DFT results

Within r2SCAN+rVV10, the reaction Zr-O + HBr → Zr-Br + H-O of one molecule with one Zr-O bond in non-crystalline Zr2Al2O7 (in the reaction product, at one Zr–O bond (2.15 Å) selected for a low-lying transition state, attacked Zr with 7 O neighbours, leaving O with 2 Al and 1 Zr neighbours at 103° and 129° to the bond) (remark: a learned potential made the glass; other bonds change too; the molecule splits at another bond first; the attacked bond doesn't fully break) is found to have a leaving-group distance d(Zr–O_lg) at the attacked Zr of 2.37 Å, a distance from the molecule-derived Br to the attacked Zr site of 3.08 Å, a distance between the Br of the molecule and the transferred H of 2.44 Å and an interatomic distance between the departing O and the migrating H of 1.01 Å.